First-principles data

| Compound | System | Functional | Remark | C_Q(⁶⁷Zn) [MHz] |
|---|---|---|---|---|
| amorphous mixed oxide of indium, gallium and zinc in the atomic proportions 1:1:2 | Zn atom (bonded to 4 O; 3.59 Å from the defect) at an O vacancy (charge 0; the missing O was bonded to 1 In, 1 Ga and 2 Zn; nearest metals Zn at 1.8 Å, In at 1.9 Å, Zn at 1.9 Å, Ga at 2.5 Å and Zn at 3.4 Å) | HSE06 on r2SCAN geometries | such values missed their lab check; a learned potential made the glass | 19.7 |
| gallium zinc oxide (amorphous, 1 Ga per 2 Zn) | Zn atom (bonded to 4 O; 2.34 Å from the defect) at interstitial H (charge +1; as a hydroxyl; nearest metals Zn at 2.3 Å, Zn at 2.4 Å, Ga at 2.6 Å, Zn at 2.7 Å and Zn at 3.1 Å) | HSE06 on r2SCAN geometries | such values missed their lab check; a learned potential made the glass; includes a lasting rearrangement of the glass | 21.6 |
| amorphous mixed oxide of indium, gallium and zinc in the atomic proportions 1:3:6 | Zn atom (bonded to 4 O; to 5 O without the defect; 2.31 Å from the defect) at an O vacancy (charge 0; the missing O was bonded to 2 Ga and 2 Zn; nearest metals Ga at 1.5 Å, Zn at 1.6 Å, Zn at 2.3 Å, Ga at 2.7 Å and Ga at 3.5 Å) | LAK on r2SCAN geometries | such values missed their lab check; a learned potential made the glass | -20.7 |
| indium zinc oxide (amorphous, 1 In per 5 Zn) | Zn atom (bonded to 4 O; 3.79 Å from the defect) at interstitial H (charge +1; as a hydroxyl; nearest metals Zn at 2.3 Å, Zn at 2.4 Å, Zn at 2.8 Å, Zn at 2.8 Å and Zn at 2.8 Å) | HSE06 on r2SCAN geometries | such values missed their lab check; a learned potential made the glass | -19.7 |